When the splitting of Rh(CO)(PF3)⁺ in vacuum into neutral Rh(PF3) and the CO cation is calculated with ωB97M-V//ωB97X-D3(BJ) (remark: not checked against measurements), the fragmentation energy at 0 K is 7.86 eV. When the reaction MoHF4⁺(g, rearranged) → MoF4⁺(g) + H(g) is calculated with ωB97M-V//ωB97X-D3(BJ) (remark: not checked against measurements; spin-contaminated; lacks the spin-orbit correction), the fragmentation energy at 0 K is 2.06 eV. We ran ωB97M-V//ωB97X-D3(BJ) on the gas-phase dissociation C2F5CH2OH⁻ (in loosely held pieces) → CF3CFCH2OH + F⁻ (parent molecule: 2,2,3,3,3-pentafluoro-1-propanol) (remark: not checked against measurements) and found that its fragmentation energy at 0 K is 1.95 eV. We ran ωB97M-V//ωB97X-D3(BJ) on the gas-phase dissociation SnMeI3⁺ → SnMeI2 + I⁺ (remark: not checked against measurements) and found that its fragmentation energy at 0 K is 3.83 eV. We ran ωB97M-V//ωB97X-D3(BJ) on the gas-phase dissociation iPrCp⁺ (rearranged) → C5H4 (SMILES [C]1C=CC=C1) + iPr⁺ (parent molecule: isopropylcyclopentadienyl radical) (remark: not checked against measurements) and found that its fragmentation energy at 0 K is 4.55 eV. When gas-phase cleavage of the parent ion SbF2⁺ into the fragment ion SbF⁺ and atomic F is calculated with ωB97M-V//ωB97X-D3(BJ) (remark: not checked against measurements), the fragmentation energy at 0 K is 4.42 eV. We ran ωB97M-V//ωB97X-D3(BJ) on TaCl3Br⁻(g) → TaCl3(g) + Br⁻(g) (remark: not checked against measurements; a ground state's spin is unsure; spin-contaminated) and found that its fragmentation energy at 0 K is 2.30 eV. We ran ωB97M-V//ωB97X-D3(BJ) on SnF4(NH3)⁻(g) → SnF3(NH3)(g) + F⁻(g) (remark: not checked against measurements) and found that its fragmentation energy at 0 K is 2.90 eV. We ran ωB97M-V//ωB97X-D3(BJ) on TaBr⁺ → Br⁺ + Ta (gas phase) (remark: not checked against measurements; includes a large, rough spin-orbit shift; an atom's spin-orbit lowering may be too small) and found that its fragmentation energy at 0 K is 7.68 eV. We ran ωB97M-V//ωB97X-D3(BJ) on the breakup of the free SiO(OH)⁻ ion into separated SiO and OH⁻ fragments (remark: not checked against measurements) and found that its fragmentation energy at 0 K is 3.40 eV. We ran ωB97M-V//ωB97X-D3(BJ) on the gas-phase dissociation V(NMe2)⁻ → V⁻ + NMe2 (remark: not checked against measurements) and found that its fragmentation energy at 0 K is 2.99 eV. We ran ωB97M-V//ωB97X-D3(BJ) on the gas-phase dissociation Al(MeCp)Me⁺ → Al(MeCp)⁺ + CH3 (remark: not checked against measurements) and found that its fragmentation energy at 0 K is 3.70 eV. When SeI2⁻ formation by gas-phase elimination of atomic I from SeI3⁻ is calculated with ωB97M-V//ωB97X-D3(BJ) (remark: not checked against measurements), the fragmentation energy at 0 K is 1.54 eV. We ran ωB97M-V//ωB97X-D3(BJ) on the gas-phase dissociation SnMe(NH2)2⁺ → SnMe(NH2)⁺ + NH2 (remark: not checked against measurements) and found that its fragmentation energy at 0 K is 3.33 eV. When the gas-phase dissociation HfMeF2⁻ → HfF2⁻ + CH3 is calculated with ωB97M-V//ωB97X-D3(BJ) (remark: not checked against measurements), the fragmentation energy at 0 K is 3.05 eV. When the gas-phase dissociation Mn(MeCp)(CO)2⁺ → Mn(MeCp)(CO)⁺ + CO is calculated with ωB97M-V//ωB97X-D3(BJ) (remark: not checked against measurements), the fragmentation energy at 0 K is 0.55 eV. When the gas-phase dissociation FeCpEt(CO)⁺ → FeCp(CO)⁺ + C2H5 is calculated with ωB97M-V//ωB97X-D3(BJ) (remark: not checked against measurements; a ground state's spin is unsure), the fragmentation energy at 0 K is 1.96 eV. When the gas-phase dissociation AlH2(nPr)⁻ → AlH2⁻ + nPr is calculated with ωB97M-V//ωB97X-D3(BJ) (remark: not checked against measurements), the fragmentation energy at 0 K is 2.37 eV. We ran ωB97M-V//ωB97X-D3(BJ) on VH⁻ formation by gas-phase elimination of atomic O from V(O)H⁻ (remark: not checked against measurements; unsure, as CCSD(T) disagrees) and found that its fragmentation energy at 0 K is 6.80 eV. When the gas-phase dissociation YCl3(OMe2)⁺ → YCl3⁺ + Me2O is calculated with ωB97M-V//ωB97X-D3(BJ) (remark: not checked against measurements), the fragmentation energy at 0 K is 2.21 eV. We ran ωB97M-V//ωB97X-D3(BJ) on the gas-phase dissociation HfCl3(NMe2)⁺ → HfCl3 + NMe2⁺ (remark: not checked against measurements; a ground state's spin is unsure; the ion is taken intact, though it has a lower isomer) and found that its fragmentation energy at 0 K is 4.48 eV. We ran ωB97M-V//ωB97X-D3(BJ) on the gas-phase dissociation TiCp⁻ → Ti + Cp⁻ (remark: not checked against measurements; a ground state's spin is unsure) and found that its fragmentation energy at 0 K is 2.14 eV. When the gas-phase dissociation MoCl4(PMe3)2⁺ → MoCl3(PMe3)2 + Cl⁺ is calculated with ωB97M-V//ωB97X-D3(BJ) (remark: not checked against measurements), the fragmentation energy at 0 K is 8.73 eV. We ran ωB97M-V//ωB97X-D3(BJ) on the dissociation of gaseous GeFI⁺ into GeI and F⁺ (remark: not checked against measurements) and found that its fragmentation energy at 0 K is 13.43 eV. When MoCl4(SH)⁻ formation by gas-phase elimination of atomic Cl from MoCl5(SH)⁻ is calculated with ωB97M-V//ωB97X-D3(BJ) (remark: not checked against measurements; far from the other functionals), the fragmentation energy at 0 K is 1.49 eV. We ran ωB97M-V//ωB97X-D3(BJ) on the gas-phase dissociation AlMeCl2⁺ → AlMeCl⁺ + Cl (remark: not checked against measurements) and found that its fragmentation energy at 0 K is 1.76 eV. We ran ωB97M-V//ωB97X-D3(BJ) on the gas-phase dissociation WF(OH)⁻ → WF + OH⁻ (remark: not checked against measurements) and found that its fragmentation energy at 0 K is 4.59 eV. When the gas-phase dissociation Pt(OAc)⁻ (rearranged) → Pt + OAc⁻ is calculated with ωB97M-V//ωB97X-D3(BJ) (remark: not checked against measurements; a ground state's spin is unsure), the fragmentation energy at 0 K is 1.77 eV. When the gas-phase dissociation GeCl3(OiPr)⁻ → GeCl2(OiPr) + Cl⁻ is calculated with ωB97M-V//ωB97X-D3(BJ) (remark: not checked against measurements), the fragmentation energy at 0 K is 1.93 eV. When the gas-phase dissociation GaCpCl2⁻ (rearranged) → GaCpCl + Cl⁻ is calculated with ωB97M-V//ωB97X-D3(BJ) (remark: not checked against measurements), the fragmentation energy at 0 K is 1.99 eV. When the gas-phase dissociation SnH3(iPr)⁻ → SnH3 + iPr⁻ is calculated with ωB97M-V//ωB97X-D3(BJ) (remark: not checked against measurements; the ion is at best metastable), the fragmentation energy at 0 K is 2.30 eV. When gas-phase cleavage of the parent ion FeOF2⁺ into the fragment ion FeF2⁺ and atomic O is calculated with ωB97M-V//ωB97X-D3(BJ) (remark: not checked against measurements; the double hybrid and the other functionals disagree; a ground state's spin is unsure; spin-contaminated), the fragmentation energy at 0 K is 1.10 eV.